First-principles data

ωB97M-V//ωB97X-D3(BJ) gives the gas-phase dissociative electron attachment e⁻ + Te(iPr)Cl → Te(iPr)⁻ + Cl (remark: not checked against measurements) a thermochemical threshold energy at 0 K of 0.95 eV. B2GP-PLYP-D3(BJ)//ωB97X-D3(BJ) predicts that the gas-phase dissociative ionization e⁻ + TaCl4(NHMe) → TaCl3(NHMe)⁺ + Cl + 2 e⁻ (remark: not checked against measurements) has a thermochemical threshold energy at 0 K of 10.37 eV. B2GP-PLYP-D3(BJ)//ωB97X-D3(BJ) gives the gas-phase dissociative ionization e⁻ + AlMe2(nBu) → AlMe2⁺ + nBu + 2 e⁻ (remark: not checked against measurements) a thermochemical threshold energy at 0 K of 9.38 eV. B2GP-PLYP-D3(BJ)//ωB97X-D3(BJ) predicts that the gas-phase dissociative electron attachment e⁻ + Ti(SH)2 → Ti(SH)⁻ + SH (remark: not checked against measurements) has a thermochemical threshold energy at 0 K of 2.72 eV. r2SCAN-D4//ωB97X-D3(BJ) predicts that the gas-phase dissociative ionization e⁻ + ZnMe(StBu) → ZnMe + StBu⁺ (rearranged) + 2 e⁻ (remark: not checked against measurements) has a thermochemical threshold energy at 0 K of 9.65 eV. r2SCAN-D4//ωB97X-D3(BJ) gives the reaction SbHCl(g) + e⁻ → SbCl⁺(g) + H(g) + 2e⁻ (remark: not checked against measurements) a thermochemical threshold energy at 0 K of 10.96 eV. B2GP-PLYP-D3(BJ)//ωB97X-D3(BJ) gives the gas-phase dissociative ionization e⁻ + SnCl2(NCMe) → SnCl2 + MeCN⁺ + 2 e⁻ (NCMe: acetonitrile) (remark: not checked against measurements) a thermochemical threshold energy at 0 K of 12.69 eV. PBE0-D3(BJ)//ωB97X-D3(BJ) gives the gas-phase dissociative electron attachment e⁻ + MgCl(NEt2) → MgCl⁻ + NEt2 (remark: not checked against measurements) a thermochemical threshold energy at 0 K of 1.31 eV.